Simulation summary

Q³ α-cristobalite SiO₂(101) surface (4.9 SiOH nm⁻²), band of the skeletal bend at N bonded to two C and Mo (mixed with the skeletal bend at Mo bonded to three N and O; torsion of CH3 bonded to N; one mode per cell) at the reacting site before the step O-Mo(NMe2)3* → O-MoH(NMe2)2* + MeN=CH2 (earlier: Mo(NMe2)4 binds at O-H and loses NMe2 as HNMe2), cell area 1.6 nm² by PBEsol (remark: such values missed their lab check in r2SCAN+rVV10; less sure, as it couples to atoms that were held) → harmonic frequency ω 296 cm^-1